compound  space group  functional  formation energy [eV atom⁻¹]  lab value
CuBe$_{2}$GaS$_{4}$  I$\bar{4}$2m  r²SCAN  -0.9  -
K2PtBr4  P4/mmm  r²SCAN+rVV10  -1.3  formation enthalpy -923.4 kJ/mol
PbP$_{2}$N$_{4}$  Cm  r²SCAN+rVV10  -0.4  -
NaSbSe$_{2}$  Cc  r²SCAN+rVV10  -0.7  -
Fe2IrPt  I4/mmm  r²SCAN  -0.3  -
CuSe  F$\bar{4}$3m  GGA-PBE  -0.1  CuSe (α, P63/mmc): formation enthalpy -39.5 kJ/mol, or -0.205 eV/atom (298.15 K, direct synthesis calorimetry)
BaRh$_{2}$P$_{2}$  I4/mmm  optB86b-vdW  -1.0  -
LiMgOs2Si2  P4mm  r²SCAN  -0.3  -
Sc$_{3}$GaN  Pm$\bar{3}$m  r²SCAN  -1.3  -
ScAl$_{3}$C$_{3}$  R3m  r²SCAN+rVV10  -0.5  -
BaPb2V2O8  R-3m  r²SCAN  -2.4  -
SCl2  P-421m  r²SCAN+rVV10  -0.2  -
SrPtP  P$\bar{6}$m2  optB86b-vdW  -1.1  -
LiMgSb  F$\bar{4}$3m  r²SCAN  -0.4  -
In$_{2}$SeS  P4/nmm  r²SCAN+rVV10  -0.6  -
LaRhH$_{3}$  Cmcm  r²SCAN  -0.6  -